DFT results

With DFT-r2SCAN, we obtain for Sc2NbO5 (space group C2/m) a volumetric mass density of 4.39 g/cm³, an energy relative to the most stable decomposition products of 89 meV atom⁻¹ and an E_coh of 6.98 eV atom⁻¹.

With DFT-r2SCAN, we obtain for Nb5Si2 (space group C2/c) a volumetric mass density of 7.20 g/cm³, an energy relative to the most stable decomposition products of 180 meV atom⁻¹, an E_coh of 6.31 eV atom⁻¹ and an electronic DOS g(EF) of 0.54 per eV per atom.

Calculations on Sc2MnB2 (space group P4/mbm) with DFT-r2SCAN yield a volumetric mass density of 4.16 g/cm³, an energy relative to the most stable decomposition products of 134 meV atom⁻¹, an E_coh of 5.18 eV atom⁻¹ and an electronic DOS g(EF) of 0.38 per eV per atom.

Calculations on Zn3HfO5 (space group Pca21) with DFT-r2SCAN yield a volumetric mass density of 7.02 g/cm³, an energy relative to the most stable decomposition products of 41 meV atom⁻¹ and an E_coh of 5.09 eV atom⁻¹.